When the reaction [C2H5S]* + MoO2Cl2 → Cl* + [C2H5S]MoO2Cl at a full inhibitor layer of ethanethiol (bound by EtSH + OH* → C2H5S* + H2O; 4.5 per nm²), less one molecule per cell, on a-Al2O3 slab with 7.2 surface OH per nm² (surface cell area 1.11 nm², p = 10 Pa) is calculated with transition-state theory on optB88-vdW//r2SCAN+rVV10 (remark: not checked against measurements; one patch of a glass that a learned potential made; the slab has a lower form; with estimated vibrations), the log10 of the rate constant of the reaction from the adsorbed state in s⁻¹ (400 °C) is 7.7. When the gas-phase reaction SiH3N(CH3)2 → SiHN(CH3)2 + H2 is calculated with ωB97M-V//PBE0-D3(BJ) (remark: not checked against measurements), the reaction enthalpy at 298 K is 145.5 kJ/mol. When an O atom (bonded to 2 In and 1 Ga; 3.40 Å from the defect) at interstitial H (charge +1; as a hydroxyl; nearest metals Ga at 2.4 Å, Zn at 2.5 Å, In at 2.7 Å, Ga at 2.8 Å and In at 3.1 Å) in InGaZnO4 in the amorphous state is calculated with r²SCAN (remark: not checked against measurements; a learned potential made the glass; without the cell's charged background, about 0.2 eV higher per unit of positive charge; with the core hole its sign may differ), the initial-state O 1s binding-energy shift (relative to its element's mean in the defect-free film) is -0.21 eV and the initial-state O 1s binding-energy shift (relative to the same atom without the defect) is 0.16 eV. When CH2CHCH* → C2H2* + CH2* over the Si-terminated (011) facet of IrSi (b < a < c) is calculated with harmonic transition-state theory on rev-vdW-DF2 (remark: this method missed its lab check on barriers), the log10 of the forward rate constant in s⁻¹ (200 °C) is -2.2, the log10 of the forward rate constant in s⁻¹ (300 °C) is 0.5, the log10 of the forward rate constant in s⁻¹ (400 °C) is 2.4 and the log10 of the backward rate constant in s⁻¹ (300 °C, per site at unit coverages) is 5.4. We ran ωB97M-V//PBE0-D3(BJ) on the gas-phase reaction InMe3(NMe3) → InMe3 + NMe3 (remark: this method missed its lab check) and found that its bond dissociation enthalpy at 298 K is 81.9 kJ/mol, its Gibbs energy of reaction at 298 K and 1 bar is 32 kJ/mol, its Gibbs energy of reaction at 500 K and 1 bar is -1 kJ/mol and its Gibbs energy of reaction at 700 K and 1 bar is -34 kJ/mol. When cerium-doped Hf0.5Zr0.5O2 in the polar Pca2_1 phase, Ce on 6.25% of cation sites (in-plane cell vectors of the polar phase's (111) plane scaled by +3% biaxial strain, own orientation of lowest energy, one special quasi-random Hf15Zr15Ce2O64 cell) is calculated with r2SCAN+rVV10, the mean Bader charge of Ce is 2.42 e, the mean Bader charge of Hf is 2.73 e, the mean Bader charge of Zr is 2.69 e and the mean Bader charge of O is -1.35 e. When solid Rh(C16H27)(C2H4)2 (C16H27 has SMILES Cc1c(C(C)C)c(C(C)C)[c-](C)c1C(C)C) (molecular solid, space group: P21/c, formula units per primitive cell: 4) is calculated with rev-vdW-DF2, the density is 1.354 g/cm³ and the lattice constant along the unique axis is 16.253 Å. When HfI2 on Si-terminated HfSi(210) (b < c < a setting) is calculated with rev-vdW-DF2 (remark: this method missed its lab check), the formation energy (against Hf(s), HI(g) and H2(g)) is -4.15 eV. We ran ωB97M-V/C-PCM//B3LYP-D4 with no outer waters on the ligand exchange reaction [Ru(H2O)6]²⁺ + C3H4N2 → [Ru(C3H4N2)(H2O)5]²⁺ + H2O in water (ligand, in any protonation state: pyrazole) (remark: the same calculation in ωB97M-V/SMD missed its lab check) and found that its log10 of the binding constant at 25 °C is 8.2. When a single gas-phase pair of neutral Co atoms (energetically lowest electronic state obtained) is calculated with scalar-relativistic r2SCAN, the highest occupied orbital energy (2 Å apart) is -4.37 eV. We ran PBEsol (partly with r2SCAN force constants) + T-matrix and Boltzmann transport on an interstitial Li atom in β-Si3N4 (defect charge +1, conc. 1E20 cm-3, w/o free-carrier scattering, directional avg.) (remark: the same calculation in r2SCAN missed its lab check on dopants that give free carriers; the defect's scattering is probably a little low; this method makes the pure crystal's conductivity far too high; rough, as an atom is too loosely held to be harmonic) and found that its lattice thermal conductivity at 300 K (with only the defect's force-constant change, as if it had no mass) is 142 W/(m K). When Ni_i at the 90° Shockley partial in Si [Fd-3m] (Burgers vector 1/6⟨112⟩, line along ⟨110⟩, glide plane (111), core structure: glide set, with the double-period reconstruction, one defect per 15.4 Å of line) is calculated with HSE06 on r2SCAN geometries (remark: the same calculation in r2SCAN missed its lab check), the binding energy to the dislocation (positive if they attract, charge 0) is 0.58 eV. When a hole-induced peroxide defect (self-trapped holes, net charge +2) in amorphous In-Ga-Zn oxide of atomic ratio In:Ga:Zn = 1:4:1 (sites at the valence band top, averaged) is calculated with DD-PBE0 (remark: a learned potential made the glass; not checked against measurements, and a related check on crystals missed), the transition level below conduction band (+2/0) is 2.54 eV and the transition level above valence band (+2/0) is 1.54 eV. When the midpoint of the slip by 1/2[1-11] on (110) in a random bcc W0.5Ta0.5 alloy (without segregation) is calculated with r²SCAN (remark: rough), the expansion normal to the fault is 0.19 Å. When a free-standing (111) slab of nonpolar orthorhombic (Pbcn) Hf0.5Zr0.5O2 with 4 cation layers (indices in the a, b, c = 4.9, 5.7, 5.2 Å setting, Hf/Zr alternating plane by plane, adsorbate-free) is calculated with r2SCAN+rVV10 (remark: not checked against measurements; it may have no barrier to the lower form; only metastable), the mean bond length in cation layer 1 (counted from the face with the higher vacuum level) is 2.053 Å, the mean bond length in cation layer 2 (counted from the face with the higher vacuum level) is 2.086 Å, the mean bond length in cation layer 3 (counted from the face with the higher vacuum level) is 2.087 Å and the mean bond length in cation layer 4 (counted from the face with the higher vacuum level) is 2.058 Å. When the gas-phase dissociation ZnMe(OPh)⁻ → ZnMe + OPh⁻ is calculated with ωB97M-V//ωB97X-D3(BJ) (remark: not checked against measurements), the dissociation energy at 0 K is 1.21 eV.